{"formula": "monoclinic MgCd2S2Se", "sg": "Cm", "case": "neutral S self-interstitial, 36-atom cell", "xc": "TASK", "theoretical widest gap in the density of states around EF [eV]": 2.698, "theoretical highest occupied to lowest unoccupied eigenvalue gap [eV]": 2.698}
{"formula": "orthorhombic Ag2CuAl2", "sg": "Imm2", "case": "(010) face, 5.6 Å film", "xc": "r2SCAN", "average distance from each atom to its closest neighbor [Å]": 2.604, "distance between the top and bottom atomic planes of the slab [Å]": 3.997, "shortest interatomic distance d_min [Å]": 2.514}
{"formula": "tetragonal AgVF6", "sg": "P42/mcm", "case": "neutral vanadium-site vacancy, 32-atom cell", "xc": "r2SCAN", "total spin moment ms of the cell [Bohr magnetons]": 1, "largest on-site spin moment [Bohr magnetons]": 0.358}
{"formula": "orthorhombic Hf6Fe5Co", "sg": "Immm", "xc": "r2SCAN", "remark": "without LO-TO splitting", "highest phonon wavenumber at q = 0 (without LO–TO splitting) [cm⁻¹]": 238}